crystal & space group & functional & magnetic moment per atom [μ_B/atom] \\
\hline
trigonal Li$_{3}$Tc$_{2}$Si$_{4}$ & P$\bar{3}$m1, #164 & GGA-PBEsol & 0.00 \\
HgAlCl4 & P-1 & r2SCAN+rVV10 & 0.00 \\
rock-salt calcium telluride & - & r²SCAN & 0.00 \\
tetragonal PdBi$_{2}$ & - & r²SCAN & 0.00 \\